Simulation summary

r²SCAN gives orthorhombic La-Ag-Sn compound La2Ag3Sn6 (#63) a minimum Ag–Sn interatomic distance of 2.72 angstrom and a minimum La–Sn interatomic distance of 3.37 angstrom.